DFT results

Formula; System; Method; Remark; O K-edge XANES peak cross-section (only peak) [Mb]
low-density non-crystalline InGaZnO4 (mass density 4.75 g/cm³); O atom (neighbours Ga at 1.92 Å (which has 4 O), Ga at 1.94 Å (5 O), Ga at 1.97 Å (4 O), In at 2.51 Å (5 O)), pristine, quenched model 1, 1 eV broadening, energies calibrated against the measured ZnO peak; r2SCAN with a full core hole; "not checked against measurements; a learned potential made the glass"; 1.39